Simulation summary

## Sn at the (11-23)[1-100] symmetric tilt grain boundary in hcp Ru, substituting for Ru, 1.21 solute atoms per nm²
DFT (r2SCAN) results
shortest Sn-Ru distance: 2.71 Å
Bader charge of the Sn solute: 0.60 e
expansion normal to the boundary, relative to the clean one: 0.04 Å